Compound & System & Functional & Remark & Result \\
\hline
gaseous GeCl3(NH2) & name: aminotrichlorogermane & CCSD(T)//ωB97X-D3(BJ) & not checked against measurements & VIE 10.88 eV; AIE 9.98 eV; adiabatic electron affinity (AEA) 1.33 eV; vertical photodetachment energy of the anion 3.29 eV \\
gaseous SnH(OMe) & name: hydrido(methoxo)tin & PBE0-D3(BJ)//ωB97X-D3(BJ) & not checked against measurements & VIE 8.95 eV; AIE 8.47 eV; electron affinity at the fixed neutral geometry 0.78 eV; adiabatic electron affinity (AEA) 0.96 eV; vertical photodetachment energy of the anion 1.06 eV \\
gaseous Ir(hfac)(C2H4)2 & name: bis(ethylene)(hexafluoroacetylacetonato)iridium & r2SCAN-D4//ωB97X-D3(BJ) & not checked against measurements & VIE 7.79 eV; AIE 7.65 eV; electron affinity at the fixed neutral geometry 1.47 eV; adiabatic electron affinity (AEA) 1.98 eV; vertical photodetachment energy of the anion 2.18 eV \\
gaseous RuCp(CO)2 & name: dicarbonyl(cyclopentadienyl)ruthenium & r2SCAN-D4//ωB97X-D3(BJ) & not checked against measurements & VIE 7.28 eV; AIE 7.06 eV; electron affinity at the fixed neutral geometry 1.33 eV; adiabatic electron affinity (AEA) 1.86 eV; vertical photodetachment energy of the anion 2.29 eV \\
gaseous ScBr3 & name: scandium tribromide & B2GP-PLYP-D3(BJ)//ωB97X-D3(BJ) & not checked against measurements & VIE 10.55 eV; AIE 10.12 eV; electron affinity at the fixed neutral geometry 1.69 eV; adiabatic electron affinity (AEA) 1.95 eV; vertical photodetachment energy of the anion 2.19 eV \\
gaseous MoO(NH2) & name: amidooxomolybdenum & ωB97M-V//ωB97X-D3(BJ) & not checked against measurements & VIE 7.66 eV; AIE 7.54 eV; electron affinity at the fixed neutral geometry 0.86 eV; adiabatic electron affinity (AEA) 0.94 eV; vertical photodetachment energy of the anion 0.94 eV \\
gaseous HfH(NMe2)2 & name: bis(dimethylamido)hydridohafnium & ωB97M-V//ωB97X-D3(BJ) & not checked against measurements & VIE 5.89 eV; AIE 5.71 eV; adiabatic electron affinity (AEA) 0.05 eV; vertical photodetachment energy of the anion 0.23 eV \\
gaseous NbO(OMe)2 & name: dimethoxooxoniobium & B2GP-PLYP-D3(BJ)//ωB97X-D3(BJ) & not checked against measurements & VIE 7.24 eV; AIE 6.96 eV; electron affinity at the fixed neutral geometry 0.67 eV; adiabatic electron affinity (AEA) 0.82 eV; vertical photodetachment energy of the anion 0.87 eV \\
gaseous LaMeCl2 & name: dichloro(methyl)lanthanum & ωB97M-V//ωB97X-D3(BJ) & not checked against measurements & VIE 9.00 eV; AIE 8.15 eV; electron affinity at the fixed neutral geometry 0.99 eV; adiabatic electron affinity (AEA) 1.07 eV; vertical photodetachment energy of the anion 1.17 eV \\
gaseous SiPh(OMe)3 & name: trimethoxy(phenyl)silane & ωB97M-V//ωB97X-D3(BJ) & not checked against measurements & VIE 9.13 eV; AIE 8.69 eV \\
gaseous HfH & name: hafnium monohydride & PBE0-D3(BJ)//ωB97X-D3(BJ) & not checked against measurements; includes a large, rough spin-orbit shift & VIE 6.80 eV; AIE 6.74 eV \\
gaseous TaMeCl4 & name: tetrachloro(methyl)tantalum & PBE0-D3(BJ)//ωB97X-D3(BJ) & not checked against measurements & VIE 10.60 eV; AIE 9.00 eV; electron affinity at the fixed neutral geometry 1.88 eV; adiabatic electron affinity (AEA) 2.11 eV; vertical photodetachment energy of the anion 2.41 eV \\